Compound; Symmetry; Case; lab value; Functional; Remark; Result
lutetium orthoaluminate (LuAlO₃); C2/c; -; -; HSE; -; magnetization M 0.00 μB/atom
intermetallic Re₂TcRh₂; R3m; -; -; r²SCAN; -; bulk modulus K 330 GPa
PbLu₂F₈ (lead lutetium fluoride); C2/m; -; -; r²SCAN; -; magnetization M 0.00 μB/atom
NaLiGeS₃; P3₁; -; -; r2SCAN+rVV10; -; magnetization M 0.00 μB/atom
cubic EuNbO₃; -; -; -; GGA-PBE; -; E_form -2.77 eV atom⁻¹
BaNb2O6; P-3c1; no spin; -; r²SCAN; -; E_form -3.12 eV atom⁻¹
ZrCI; C2/m; -; -; r2SCAN+rVV10; -; magnetization M 0.00 μB/atom
K2FeGaO4; Pc; -; -; r2SCAN+U; -; magnetization M 0.00 μB/atom
TaV2C2P; P63/mmc; -; -; r²SCAN; -; bulk modulus K 247 GPa
Ga₄SiSe₂; R3m; -; -; GGA-PBE; -; "volumetric mass density 4.54 g/cm3; E_hull (compound itself excluded from the hull) 132 meV atom⁻¹; cohesive energy 3.11 eV atom⁻¹; density of states at the Fermi energy 0.07 per eV per atom"
BaEr₆Ir₂Po₂; Imm2; -; -; r²SCAN; 4f moments left out; magnetization M 0.11 μB/atom
Cs₂Mn₃S₄ (cesium manganese sulfide); C222; -; Cs2Mn3S4 (orthorhombic, Ibam): density 3.83 g/cm³ (single crystal, pycnometry); r²SCAN; -; "volumetric mass density 3.91 g/cm3; cohesive energy 3.86 eV atom⁻¹"
Cu₂GaSe₂I; P4̄m2; -; -; HSE; -; theoretical band-gap energy 0.98 eV
Ti₂SF; P6̄m2; -; -; GGA-PBE; -; atomic volume 15.7 Å³/atom
LaCuP; P-6m2; -; -; DFT-LDA; -; atomic volume 18.9 Å³/atom
CuNiGa₄S₈ (copper nickel gallium sulfide); P1; -; -; r²SCAN; -; atomic volume 20.4 Å³/atom
Tl3NbS4; I-43m; -; band gap 2.58 eV, optical gap 2.5 eV (optical transmittance edge); HSE; -; "theoretical min. direct gap 3.13 eV; bandgap calculated with spin–orbit coupling (SOC) 2.60 eV"
α-manganese(IV) fluoride; -; -; -; r²SCAN; -; magnetization M 0.00 μB/atom
zircon-type europium(III) arsenate; -; -; -; GGA-PBEsol; -; energy to promote an f electron to empty band states (Hubbard-I limit) 8.9 eV
MnCr₂TeS₃; Cm; -; -; r²SCAN; -; theoretical band-gap energy 0.18 eV
copper silver sulfide (AgCuS); Cmcm; -; -; r²SCAN; -; E_form -0.17 eV atom⁻¹
SrCoO₂F; Pmmm; -; -; r2SCAN+U; -; atomic volume 11.9 Å³/atom
half-Heusler HoPdBi; -; -; -; GGA-PBE; -; "volumetric mass density 10.58 g/cm3; E_hull (compound itself excluded from the hull) -145 meV atom⁻¹; density of states at the Fermi energy 0.019 per eV per atom"
Ca2CoZr2O7; C2/c; -; -; r2SCAN+U; -; atomic volume 14.4 Å³/atom